Simulation summary

Formula & Space group & System & Functional & Remark & Result \\
\hline
BiAuSr & P-6m2 & (11-20) surface plane, 9.5 Å film & HLE17 & - & DOS within ~0.2 eV of E_F 0.154 states/eV per atom \\
La2HfZrPt2 & Ibam & (001) surface, 9.3 Å film & r2SCAN meta-GGA & - & DOS within ~0.2 eV of E_F 1.036 states/eV per atom \\
Zn2Au2LaMg & P-3m1 & (11-20) surface plane, 4.5 Å film & r2SCAN meta-GGA & - & DOS within ~0.2 eV of E_F 0.727 states/eV per atom \\
GaZn3Sr3 & P-1 & (001) surface plane, 14.6 Å film & DFT (PBEsol) & - & DOS within ~0.2 eV of E_F 0.706 states/eV per atom \\
VWO4 & Pbcn & (010) surface plane, 11.0 Å film & WC & not the ground state & DOS within ~0.2 eV of E_F 0.541 states/eV per atom; spin polarization near the Fermi level 25.29 %; maximum atom-resolved spin moment 2.396 Bohr magnetons \\
BiTi2 & I4/mmm & (100) surface plane, 6.1 Å film & HISS & - & DOS within ~0.2 eV of E_F 0.668 states/eV per atom \\
Ga4Pd2RhBa & R-3m & (11-20) surface plane, 10.6 Å film & DFT (PBEsol) & - & DOS within ~0.2 eV of E_F 0.632 states/eV per atom \\
Lu2PbCl2 & R-3m & - & HSE03 & - & DOS within ~0.2 eV of E_F 0.094 states/eV per atom \\
Ag3Ti2 & P4/nmm & - & rMS-RPBEl & - & DOS within ~0.2 eV of E_F 0.450 states/eV per atom; spin polarization near the Fermi level 7.97 %; maximum atom-resolved spin moment 0.567 Bohr magnetons \\
Zr3C & R-3m & (11-20) surface plane, 4.9 Å film & HSE06 hybrid DFT & - & DOS within ~0.2 eV of E_F 0.837 states/eV per atom \\
RuNbTa2 & Fm-3m & - & r2SCAN+SOC & - & DOS within ~0.2 eV of E_F 0.606 states/eV per atom; Fermi-surface average of v_F 4.928 10⁵ m/s \\
ZnPtRhSc & F-43m & (110) surface plane, 6.6 Å film & vdW-DF2 & - & DOS within ~0.2 eV of E_F 0.398 states/eV per atom \\